[DFT (LDA)] orthorhombic calcium nickel silicide CaNiSi2 in Cmcm, #63, (001) surface plane, 5.8 Å slab (remark: doubtful: it includes the strain energy of another functional's geometry): specific surface energy = 1.65 J/m^2
[DFT-PBEsol] monoclinic Pb3CdSeTe3 in Cm, #8, (010) surface plane, 8.8 Å slab: specific surface energy = 0.33 J/m^2
[MACE-MPA-0 (machine-learned potential)] rhombohedral Ca2NBr in R-3m, #166, (11-20) surface plane, 5.5 Å slab: specific surface energy = 0.83 J/m^2
[PBEsol+D3(BJ)] LaAl3O6 in C2/c, (001) surface, 8.2 Å film (remark: doubtful: it includes the strain energy of another functional's geometry): specific surface energy = 2.05 J/m^2
[DFT-r2SCAN] orthorhombic Ti3Rh intermetallic in Cmcm, #63, (001) surface plane, 4.4 Å slab: specific surface energy = 2.11 J/m^2
[HSEsol] rhombohedral CaMgAu2 intermetallic in R-3m, #166, (11-20) surface plane, 4.7 Å slab (remark: doubtful: it includes the strain energy of another functional's geometry): specific surface energy = 0.86 J/m^2
[DFT-r2SCAN] cubic VMnAl2 intermetallic in F-43m, #216, (110) surface plane, 12.4 Å slab (remark: doubtful): specific surface energy = 1.10 J/m^2
[DFT-PBEsol] monoclinic FeCo2 intermetallic in C2/m, #12, (110) surface plane, 13.6 Å slab: specific surface energy = 2.86 J/m^2
[r2SCAN+D3(BJ)-ATM] rhombohedral SrMgPd4Sn2 intermetallic in R-3m, #166, (11-20) surface plane, 4.5 Å slab: specific surface energy = 1.10 J/m^2
[DFT-HSE06] tetragonal beryllium cadmium sulfide BeCd3S4 in I-42m, #121, (100) surface plane, 8.4 Å slab: specific surface energy = 1.10 J/m^2
[DFT-PBEsol] PtGaSi in P4/nmm, (101) surface, 10.1 Å film: specific surface energy = 1.06 J/m^2
[DFT-PBEsol] tetragonal NiCu2Zn3 intermetallic in P4/mmm, #123, (110) surface plane, 5.6 Å slab: specific surface energy = 1.59 J/m^2
[DFT-HSE06] orthorhombic potassium silver fluoride KAgF3 in Pnma, #62, (100) surface plane, 12.3 Å slab (remark: doubtful: it includes the strain energy of another functional's geometry): specific surface energy = 0.10 J/m^2
[DFT-r2SCAN] tetragonal Sc2Au3Ag intermetallic in P4mm, #99, (110) surface plane, 5.0 Å slab: specific surface energy = 1.16 J/m^2
[DFT-PBEsol] Ag2TlAsS4 in I222, (100) surface, 10.0 Å film (remark: doubtful: the cells may differ in a second way, such as a distortion that only some of them made, so their differences needn't come from the stated change): specific surface energy = 0.19 J/m^2
[PET-OMat-S (machine-learned potential)] monoclinic gallium aluminum nitride Ga2Al3N5 in C2/m, #12, (100) surface plane, 9.8 Å slab: specific surface energy = 1.56 J/m^2